Calculated properties

formula  symmetry  method  remark  ΔHf [eV/atom]
IrRhPt6 intermetallic  P-6m2, #187  vdW-DF-cx  doubtful: it includes the strain energy of another functional's geometry  0.10
CuMnSb (copper manganese antimonide)  I-4m2, #119  r²SCAN  -  -0.14